Calculated properties

ordered Ge<sub>0.625</sub>Si<sub>0.375</sub> (space group R3m) (-1.2% [11-20] uniaxial strain) was studied in GFN1-xTB (tight binding), where its elastic strain energy equals 1.103 meV/atom and its applied uniaxial stress (σ > 0 for tension) equals -1.270 GPa.

Nb4B2SnSe (space group P-6m2) was studied in HSE06, where its mean atomic volume equals 15.6 A^3/atom.

Within LDA, MoWS6 (space group C2/m) (remark: doubtful: it includes the strain energy of another functional's geometry) is found to have an E<sub>f</sub> of -0.46 eV atom⁻¹.

Within r²SCAN, Co<sub>2</sub>FeVTa<sub>2</sub> (space group C2/m) (remark: without LO-TO splitting) is found to have a highest Γ-point phonon frequency of 341 cm⁻¹.